With r²SCAN, we obtain for SrMg2ZnGa (I4mm) an elastic constant (C11) of 48.4 GPa, an elastic constant (C12) of 39.5 GPa, an elastic constant (C13) of 36.9 GPa, an elastic constant (C33) of 55.4 GPa, an elastic constant (C44) of 30.0 GPa and an elastic constant (C66) of 28.4 GPa.
With r²SCAN, we obtain for Al3Mo (C2/m) an elastic constant (C11) of 308 GPa, an elastic constant (C12) of 107 GPa, an elastic constant (C13) of 45.4 GPa, an elastic constant (C22) of 251 GPa, an elastic constant (C23) of 89.4 GPa and an elastic constant (C33) of 289 GPa.